Calculated properties

monoclinic TlHfS2Cl [P21/m] by r2SCAN meta-GGA (remark: doubtful) → electron effective mass 0.86 electron masses
monoclinic Li2CdGeSe2Te2 [C2] by AM05 → computed band gap 1.1 eV
tetragonal Ta3W2Cu [P4/mmm] by HSE06 hybrid DFT → density of states within about 0.4 eV of the Fermi level 0.720 states/eV per atom
cubic SrPbFeTaO6 [F-43m] by PET-OMat-S (machine-learned potential) (remark: not the ground state) → bulk modulus 176 GPa
tetragonal ordered Hg0.25Zn0.75O [P-4m2] by DFT (PBEsol) → formation energy -1.2 eV per atom
hexagonal KCaAt3 [P63/mmc] by DFT (PBEsol) (remark: without LO-TO splitting) → highest zone-center phonon 230 cm⁻¹
tetragonal MgBeSn2As4 [I-4] by HSE06 hybrid DFT → volume 25 Å³ per atom
monoclinic TaNb3CN [Cm] by PET-OMat-S (machine-learned potential) → lowest optical phonon at the zone centre (negative if imaginary) 132.5 cm⁻¹
triclinic K3ZnF6 [P-1], +1.5% isotropic strain within the (001) plane by r2SCAN+D3(BJ) (remark: doubtful: a missing or small moment may come from starting with too little spin, or none) → density of states within about 0.2 eV of the Fermi level 0.997 states/eV per atom
rhombohedral ZrTi2Se6 [R-3], +4.5% isotropic strain within the (0001) plane by rVV10 (remark: without LO-TO splitting) → highest zone-center phonon 233 cm⁻¹
tetragonal ordered Hf1.5Ti0.5Rh [P4mm], -0.75% isotropic strain within the (001) plane by HSE06 hybrid DFT → computed band gap 0.0 eV
Ge3C [R3m] by DFT-LDA → lowest optical phonon at the zone centre (negative if imaginary) 78.66 cm⁻¹